SiH3Cl on an a-Al2O3 surface with an OH density of 7.2 nm⁻², coverage 0.90 per nm², intact; r2SCAN+rVV10 (remark: one small patch, and a learned potential made the glass; the surface is metastable, as it has a lower form; a bond of the surface opens); shortest Si-O bond length between adsorbate and surface 1.92 Å; min. d(H···Cl), H-bond with surface O-H as the donor 2.14 Å; largest change in d(Si–Cl) from the free to the adsorbed molecule 0.282 Å; largest change in d(Si–H) from the free to the adsorbed molecule -0.004 Å